First-principles data

[HSE06 on r2SCAN geometries] GaAs in F-43m, Si on Ga's site at the Ga core of the Lomer edge dislocation, Burgers vector 1/2⟨110⟩, line along ⟨110⟩, glide plane (001), core structure: 5/7 ring, one defect per 16.0 Å of line (remark: the same calculation in r2SCAN missed its lab check in Si; includes the potential of a charged line, which depends on the cell; the crystal between the cell's cores is strongly sheared): dislocation binding energy for a Fermi level 0.28 eV above the valence band maximum, positive if attractive = 1.07 eV, dislocation binding energy for a Fermi level 0.69 eV above the valence band maximum, positive if attractive = 1.07 eV